Q: What does DFT-r2SCAN give for BaBeO2 (I-42d)?
A: The bulk modulus is 124 GPa.

Q: What does the study of a defect in DD-RSH-CAM (with r2SCAN+rVV10's lattice and size correction) give for N vacancy in Ca2Mg(CN2)3 (R-3c)?
A: The anion vacancy's donor level below the conduction-band bottom, by DD-RSH-CAM is 1.57 eV, the defect's acceptor level by DD-RSH-CAM, above the valence-band top is 5.54 eV and the defect's deepest level by DD-RSH-CAM, from the nearer band edge is 1.57 eV.

Q: What does r2SCAN+U give for triclinic W₉PoO₂₈(O₂) (P1̄)?
A: The energy of formation is -2.00 eV per atom.

Task: estimate the HSE06 (on a learned potential's structures, which DFT didn't relax again where its forces were small, with any size correction from that potential's own relaxations, and in HSE06's lattice) result for monoclinic La₅Ga₃Ti₃O₁₈ (lanthanum gallium titanium oxide) (C2/m) (ion: Cu, by: interstitial, directions: 1) (remark: here with no correction for the supercell's size).
Answer: migration barrier for interstitial Cu along the easiest path, by HSE06 4.53 eV

Q: What does DFT (LDA) give for cubic Co₄AgSb₁₂ (cobalt silver antimonide) (Im3̄)?
A: The volume is 21.0 Å³ per atom.

Q: What does DFT-PBEsol give for CaLa2Cu2Zn4 (Cmmm)?
A: The volume is 20.9 Å³ per atom.

Q: What does DFT-HSE06 give for CuAl3P2Se2 (Pmc21)?
A: The net moment is 0.00 μB per atom.

Q: What does DFT-r2SCAN give for tetragonal La₂CuN₂ (lanthanum copper nitride) (I4/mmm)?
A: The density is 7.06 g/cm³, the energy above competing phases is 57 meV/atom, the cohesive energy is 5.43 eV/atom and the states at Fermi level is 0.30 per eV per atom.

Task: estimate the DFT-r2SCAN result for cubic C₅₃O(110) surface (F4̄3m).
Answer: surface energy 3.86 J/m²

Q: What does DFT-r2SCAN give for the (101) surface of Zr2ZnGa5 (I4/mmm)?
A: The surface energy is 0.91 J/m².

Task: estimate the DFT-r2SCAN result for orthorhombic intermetallic YCo₃Ga₂ (Cmmm).
Answer: shear modulus 66 GPa and Young's modulus 168 GPa

Q: What does DFT-r2SCAN give for tetragonal Sr₂Ca₂Be₃(SO₄)F₁₂ (P4̄m2)?
A: The energy of formation is -3.51 eV per atom.

Task: estimate the DFT-r2SCAN result for tetragonal Sc₂Ti₂O₅Se₂ (I4/mmm).
Answer: net moment 0.00 μB per atom

Task: estimate the r2SCAN+U+rVV10 result for monoclinic Cu₂O (copper oxide) (C2/m) (element: Cu).
Answer: field gradient Vzz at Cu -10.33 10²¹ V/m², asymmetry η of the gradient at Cu 0.01, quadrupole coupling of ⁶³Cu 54.96 MHz and quadrupole resonance frequency of ⁶³Cu 27.48 MHz

Task: estimate the DFT-r2SCAN result for tetragonal intermetallic Er₂Pt₉Ga₃ (I4/mmm).
Answer: density 17.12 g/cm³, energy above competing phases 10 meV/atom and states at Fermi level 0.23 per eV per atom

Q: What does r2SCAN+rVV10 give for cubic TlSbO₃(110) surface (Fd3̄m)?
A: The surface energy is 1.13 J/m².